First-principles data

formula & space group & case & functional & remark & average volume per atom [Å3/atom] \\
\hline
BeHg₃S₄ & No. 215 & +2.4% equibiaxial strain in (001) & PET-OMat-S (machine-learned potential) & - & 24 \\
Cs₂SeS₂ & No. 36 & - & SOGGA11 & doubtful: it relaxed to a cell whose proportions differ from the given one's by over 8% & 52 \\